Formula & Symmetry & System & Functional & Remark & Result \\
\hline
Rh5Ge & C2/m & at 6 GPa & r2SCAN meta-GGA & - & maximum distance from Ge to its first-shell neighbors 2.689 angstrom; (V − V$_{0}$)/V$_{0}$ -2.188 % \\
orthorhombic C$_{4}$H$_{6}$N$_{2}$Te$_{2}$Ge & Pmmn, No. 59 & - & r2SCAN+D3(BJ) & - & maximum distance from Ge to its first-shell neighbors 1.919 angstrom \\
monoclinic HfNbCoGe$_{2}$ & C2/m, No. 12 & +1% biaxial strain in the (001) plane & r2SCAN meta-GGA & - & maximum distance from Ge to its first-shell neighbors 2.900 angstrom; relative change in the (001) interplanar spacing -0.891 % \\
trigonal Ge$_{6}$SSe$_{3}$Te$_{2}$ & P3m1, No. 156 & +2% biaxial strain in the (0001) plane & HSE06 hybrid DFT & doubtful: the result may have an error that comes from the set-up or the analysis & maximum distance from Ge to its first-shell neighbors 3.114 angstrom \\
triclinic Sn$_{3}$Ge$_{3}$Cl$_{16}$ & P1, No. 1 & - & r2SCAN+rVV10 & - & maximum distance from Ge to its first-shell neighbors 2.490 angstrom \\
orthorhombic TaGeW$_{2}$Si$_{2}$ & Amm2, No. 38 & - & r2SCAN meta-GGA & - & maximum distance from Ge to its first-shell neighbors 3.351 angstrom \\
SnSi6C3Ge4 & Cm & +1.5% uniaxial strain along [100] & DFT (PBEsol) & - & maximum distance from Ge to its first-shell neighbors 2.771 angstrom \\
Bi2GeO5 & Cmc21 & -1.5% biaxial strain in the (001) plane & r2SCAN meta-GGA & - & maximum distance from Ge to its first-shell neighbors 1.800 angstrom; relative change in the (001) interplanar spacing 0.824 % \\
Y6Cu6InGe2 & C2/m & at 10 GPa & r2SCAN meta-GGA & - & maximum distance from Ge to its first-shell neighbors 2.594 angstrom; (V − V$_{0}$)/V$_{0}$ -9.683 % \\
Mg4Sn3GeAs8 & P1 & - & HSE06 hybrid DFT & - & maximum distance from Ge to its first-shell neighbors 2.448 angstrom \\
Pd2Pt4Ge3 & Amm2 & - & r2SCAN meta-GGA & - & maximum distance from Ge to its first-shell neighbors 2.836 angstrom \\
PbGe2Si5 & Pmm2 & at 6 GPa & r2SCAN meta-GGA & - & maximum distance from Ge to its first-shell neighbors 2.372 angstrom; (V − V$_{0}$)/V$_{0}$ -6.536 % \\